Simulation summary

- Co8Si3Ge in Pm, spins alternating (010) planes: PBEsol (remark: doubtful) net magnetic moment μ 0.00 Bohr magnetons per atom
- Mg₇CuO₈ in P2/m, #10: PBE net magnetic moment μ 0.06 Bohr magnetons per atom